Simulation summary

According to DFT (PBE), the (0001) surface of MgCuO3 [R-3] (9.1 Å film) (remark: doubtful: the gap is so narrow that the bands may be crossed or inverted) has a computed E<sub>gap</sub> of 0.10 eV.
According to HSE06@PBE, the trigonal ZnMgTe<sub>2</sub>(11-20) surface [No. 156] (film thickness 4.4 Å) has a computed E<sub>gap</sub> of 3.61 eV.
When bulk SiO2 (phase not stated) is measured, the band gap is 9.0 eV (indirect). At the DFT (PBEsol) level, the alpha-cristobalite silica(001) surface (film thickness 8.9 Å) shows a computed E<sub>gap</sub> of 3.53 eV.
According to DFT-LDA, AlGaAs2 [P4/mmm] has a computed E<sub>gap</sub> of 0.00 eV.